First-principles data

orthorhombic Pr$_4$O$_4$Se$_3$ (Amm2, #38) was studied in r²SCAN, where its conduction-band effective mass along a equals 0.098 m0, its electron m* (∥ b) equals 1.8 m0 and its electron effective mass along [001] equals 3.4 m0.
Within r²SCAN, monoclinic Ca$_2$GaTaO$_6$ (C2/m, #12) is found to have an effective electron mass at 10° to the a direction of 0.79 m0, an electron m* (∥ b) of 0.94 m0 and a conduction-band effective mass at 10° from the normal to the (001) plane of 0.96 m0.
trigonal Cs$_3$PmNb$_2$O$_8$ (P$\bar{3}$m1, #164) was studied in r²SCAN, where its ab-plane effective electron mass equals 0.75 m0 and its electron effective mass along [001] equals 2.1 m0.
rhombohedral Na$_2$PbVBr$_6$ (R3, #146) was studied in r2SCAN+U+rVV10, where its ab-plane effective electron mass equals 1.1 m0 and its electron effective mass along [001] equals 1.2 m0.
monoclinic VO(OH)$_2$ (C2/c, #15) was studied in r2SCAN+U+rVV10, where its electron m* (∥ b) equals 0.70 m0, its electron m* at 7° relative to the c axis equals 1.7 m0 and its electron effective mass at 7° from the normal to the bc plane equals 4.4 m0.
Within r2SCAN+rVV10, tetragonal KCaAs (P4/nmm, #129) is found to have an ab-plane effective electron mass of 0.24 m0 and an electron effective mass along [001] of 0.40 m0.
Within r2SCAN+rVV10, triclinic C$_5$H$_{11}$F$_4$N$_2$P (P$\bar{1}$, #2) is found to have an effective electron mass at 11° to the [11$\bar{1}$] direction of 1.5 m0, an effective electron mass at 8° to the [1$\bar{1}$0] direction of 2.1 m0 and an electron m* at 16° relative to the c axis of 3.0 m0.
NaLi2BO3 (P21/c) was studied in r²SCAN, where its effective electron mass at 23° to the [101] direction equals 0.62 m0, its electron m* (∥ b) equals 0.63 m0 and its effective electron mass at 13° to the [10$\bar{1}$] direction equals 0.83 m0.
monoclinic Cs$_2$Gd$_4$Cu$_4$S$_9$ (C2/m, #12) was studied in r²SCAN, where its electron m* (∥ b) equals 0.39 m0 and its conduction-band effective mass along a equals 1.4 m0.
monoclinic Cs$_2$Tb$_2$HfTe$_6$ (C2/m, #12) was studied in r2SCAN+rVV10, where its electron m* (∥ b) equals 0.31 m0, its electron effective mass at 4° from the normal to the bc plane equals 0.73 m0 and its electron m* at 4° relative to the c axis equals 1.6 m0.
orthorhombic CsLi$_2$BS$_3$ (Pnma, #62) was studied in r²SCAN, where its electron m* (∥ b) equals 0.74 m0, its electron effective mass along [001] equals 1.8 m0 and its conduction-band effective mass along a equals 2.2 m0.
monoclinic KTlZnCl$_4$ (P2$_1$/m, #11) was studied in r2SCAN+rVV10, where its effective electron mass at 7° to the [10$\bar{1}$] direction equals 0.51 m0, its effective electron mass at 11° to the [101] direction equals 0.96 m0 and its electron m* (∥ b) equals 1.2 m0.
RbHg(HF2)F4 (P-1) was studied in r²SCAN, where its effective electron mass at 24° to the [11$\bar{1}$] direction equals 28 m0.
Within r2SCAN+rVV10, Cs3RbK2H6 (C2/m, #12) is found to have an effective electron mass at 18° to the [10$\bar{1}$] direction of 0.72 m0 and an effective electron mass m*$_e$ (⊥ to that direction) of 0.46 m0.
rhombohedral La$_2$ZnRuO$_6$ (R$\bar{3}$, #148) was studied in r²SCAN, where its ab-plane effective electron mass equals 2.7 m0 and its electron effective mass along [001] equals 2.1 m0.
orthorhombic Ca$_2$PaPuO$_8$ (Cmmm, #65) was studied in r²SCAN, where its electron effective mass along [001] equals 4.0 m0, its electron m* (∥ b) equals 14 m0 and its conduction-band effective mass along a equals 27 m0.